Computed values

baddeleyite-type HfO$_{2}$, Si interstitial defect (Si$_{i}$) | DD-RSH-CAM | distance from the Si atom to its nearest neighbour, O (charge -2): 1.82 Å